First-principles data

Crystal	Space group	Case	Theory	Remark	Result
amorphous SiO2 surface with an OH density of 4.1 nm⁻²	-	benzoic acid adsorbed, A = 1.45 nm², P = 10 Pa	transition-state theory on ωB97M-V//r2SCAN+rVV10	not checked against measurements; one patch of a glass that a learned potential made; the slab has a lower form	log10 of the equilibrium site occupancy (fraction of sites) by the intact molecule at 250 °C, neglecting reactions -2.2
disordered RuO2 layer on Ru(0001), with 3.8 OH per nm² (a model of ruthenium's native oxide)	-	reaction O-H* + Ru(tmm)(CO)3 → O-Ru(CO)3(tmm·H)* (Ru(tmm)(CO)3 = tricarbonyl(trimethylenemethane)ruthenium), lateral cell area: 1.57 nm²	r2SCAN+rVV10	not checked against measurements; one patch of a glass that a learned potential made	reaction energy from the separated reactants to the adsorbed products -1.36 eV
trigonal Te	P3121	I on Te's site	DFT-HSE06	an unsure finite-size correction; spin-orbit coupling matters here, and is left out; a less sure level; this method missed its lab check	charge-state transition level (+1/0) referenced to the VBM 0.63 eV; donor ionization energy (+1/0) 0.09 eV
gaseous Al(NMe3)	-	name: (trimethylamine)aluminium	binary-encounter-Bethe (BEB) theory on Hartree-Fock orbitals with an ωB97M-V threshold	not checked against measurements	total ionization cross section at an incident electron energy of 50 eV 15.8 Å²; total ionization cross section at an incident electron energy of 70 eV 15.7 Å²; total ionization cross section at an incident electron energy of 100 eV 14.5 Å²; total ionization cross section at an incident electron energy of 200 eV 10.9 Å²; total ionization cross section at an incident electron energy of 500 eV 6.16 Å²; total ionization cross section at an incident electron energy of 1000 eV 3.68 Å²
InF⁺ + F + 2e⁻ channel in electron ionization of gaseous InF2	-	-	r2SCAN-D4//ωB97X-D3(BJ)	not checked against measurements	0 K thermochemical limit for the reaction 12.64 eV
gaseous GeH2(OH)2⁻	-	doublet, anion of: dihydroxygermane	ωB97X-D3(BJ)	the ion is at best metastable	shortest Ge–H bond length (central atom to ligand) 1.560 Å; longest Ge(center)–H(ligand) distance 1.577 Å; distance between the central Ge atom and a coordinating O atom 1.925 Å; angle between two Ge–H bonds 105 deg; smallest hydrogen–germanium–oxygen angle 93 deg; largest hydrogen–germanium–oxygen bond angle 102 deg
ZnInGaO4	R3m	Er on Zn's site, ordered model, charge +1, no free-carrier scattering, 1e20 defects/cm³	PBEsol (partly with r2SCAN force constants) + T-matrix and Boltzmann transport	the same calculation in r2SCAN missed its lab check on dopants that give free carriers; the real, disordered material conducts heat much less well	avg. phonon-defect scattering rate (ΔM only, f = 0.5 THz) 0.014 ns⁻¹; avg. phonon-defect scattering rate (ΔM only, f = 1 THz) 0.30 ns⁻¹; avg. phonon-defect scattering rate (ΔM only, f = 1.5 THz) 2.5 ns⁻¹; avg. phonon-defect scattering rate (ΔM only, f = 2 THz) 32 ns⁻¹; avg. phonon-defect scattering rate (ΔM only, f = 3 THz) 53 ns⁻¹; avg. phonon-defect scattering rate (ΔM only, f = 4 THz) 34 ns⁻¹
amorphous mixed oxide of indium, gallium and zinc in the atomic proportions 2:1:1	-	In atom (bonded to 5 O; 3.18 Å from the defect) at interstitial H (charge +1; as a hydroxyl; nearest metals Zn at 2.5 Å, In at 2.7 Å, In at 2.8 Å, In at 3.2 Å and In at 3.2 Å)	DFT-r2SCAN	not checked against measurements; a learned potential made the glass; without the cell's charged background, about 0.2 eV higher per unit of positive charge; with the core hole its sign may differ	initial-state In 1s core-level binding energy shift relative to the In average in the defect-free film -0.07 eV; initial-state contribution to the In 1s binding energy shift, referenced to the same atom with no defect present 0.04 eV
the aqueous cleavage of the Si-N bond of Si(NHSiH3)(OH)2-NHSiH3 (a cluster model of silicon nitride) by HF with H3O⁺	-	3 further explicit waters, etchant at 1 mol/L, its parts already together, associative path	r2SCAN-D4/SMD//B3LYP-D4	this method missed its lab check; the change with temperature is unreliable; rough, as its top isn't a saddle; ωB97M-V's Si-N barriers are far below those from measured etch rates	common logarithm of the transition-state theory (TST) rate per bond per second with 1 molar pre-associated etchant at 80 °C 7.0
cyclic surface species cyclo[C(CHCH3)CHCHCHCH] on the mixed aluminum/iridium-terminated IrAl(110) face	-	-	rev-vdW-DF2	-	zero-point energy change on adsorption (ΔZPE) 0.03 eV; net Bader charge of the adsorbate -0.47 e; adsorbate-induced work function change, one adsorbate per 1.02 nm² -1.06 eV; maximum harmonic vibrational wavenumber of the adsorbate 3088 cm⁻¹
gas-phase dissociation MoCl2(NCMe)2⁻ → MoCl(NCMe)2 + Cl⁻	-	NCMe: acetonitrile	ωB97M-V//ωB97X-D3(BJ)	not checked against measurements; far from the other functionals; a ground state's spin is unsure; the ion is at best metastable	dissociation energy D_0 1.19 eV
Be-Sn co-doped wurtzite AlN with 25% Be and 25% Sn on the cation sites	-	zero stress, one Al24Be12Sn12N48 special quasirandom structure (SQS), single-domain	DFT (LDA)	not checked against measurements	piezoelectric tensor element e33 1.72 C/m2; piezoelectric tensor element e31 -0.66 C/m2; piezoelectric tensor element e15 -0.33 C/m2; e31,f piezoelectric coefficient of a substrate-clamped film -1.25 C/m2